Calculated properties

HSE06 gives orthorhombic CuSbS in Pmn2₁ (at the lattice parameters of CuSbSe) a DOS near EF (about ±0.2 eV) of 0.261 states/eV per atom.
r2SCAN predicts that monoclinic Ga₂Si₂S₅O in Cm has a computed lowest direct band-gap energy E_dir of 1.625 eV.
r2SCAN+SOC gives monoclinic Ga₂Mn₂Y₂B in C2/m (biaxially strained by -0.5% in the (100) plane) a DOS near EF (about ±0.2 eV) of 0.569 states/eV per atom.
HSE06 gives tetragonal Ga₁₂AuPtSr₂ in I4/mmm (biaxially strained by +2% in the (100) plane) a computed electronic band gap of 0.00 eV.
r2SCAN predicts that ZnSiSe in P3m1 (at 1 GPa) has a volume per atom of 18.2 Å3/atom.
PET-MAD-S 1.6 (machine-learned potential) predicts that CsY2TlS4 in P-6m2 has a formation energy of -1.98 eV atom⁻¹.
PET-OMAD-S+D3(BJ) (machine-learned potential) gives monoclinic Bi₇SbTe₁₂ in Pm a formation energy of -0.17 eV atom⁻¹.
LDA predicts that cubic AlRhCo in F4̄3m (at the lattice parameters of CoCuAl) has a DOS near EF (about ±0.2 eV) of 0.790 states/eV per atom, a ⟨vF⟩ of 3.298 10⁵ m/s, a spin polarization near the Fermi level of -55.94 % and a largest atomic spin magnetic moment of 1.479 μB.